Crystal  Space group  System  Theory  Remark  Result  observed
L10 ZnPd  -  uniaxially strained by +2% along [100]  DFT (PBE)  -  electronic density of states near the Fermi level (within about 0.2 eV) 0.261 states/eV per atom; average band velocity magnitude at E$_{F}$ 9.303 10⁵ m/s; strain energy per atom 2.437 meV atom⁻¹; longitudinal stress in uniaxial tension (+) or compression (−) 2.232 GPa  -
trigonal ordered ZrSe$_{0.5}$Te$_{1.5}$  P3m1, No. 156  biaxially strained by +1% in the (0001) plane  rev-vdW-DF2  -  cell volume per atom 30 Å3/atom  -
hexagonal ordered Mg$_{0.5}$Zn$_{0.5}$  P$\bar{6}$m2, No. 187  -  r2SCAN meta-GGA  without LO-TO splitting  maximum zone-center phonon frequency (no LO-TO splitting) 262 cm-1  -
tetragonal Mn$_{2}$BaSb$_{2}$  I4/mmm, No. 139  uniaxially strained by -2.4% along [110]  DFT (PBEsol)  not the ground state  mean transverse strain ε$_{trans}$ 1.045 %  -
Ni3Cu3Sn2  Pmm2  -  TPSS  -  electronic density of states near the Fermi level (within about 0.2 eV) 0.534 states/eV per atom  -
tetragonal SnTiBa$_{2}$O$_{6}$  P4/mmm, No. 123  biaxially strained by +2% in the (110) plane, cell otherwise fixed  r2SCAN meta-GGA  -  effective mass of electrons 0.38 m0  -
L12 Pd3Fe  Pm-3m  -  DFT (PBE)  -  mass density 10.58 g cm⁻³; mean distance to the closest neighbouring atom 2.751 Å; unit cell dimension a 3.891 Å; avg. NN distance at the Pd site (12 neighbors) 2.751 Å  a = 3.848 Å (L1_2)
SrZnOTe  Cmcm  -  HSEsol  -  computed VBM–CBM gap 1.2 eV  -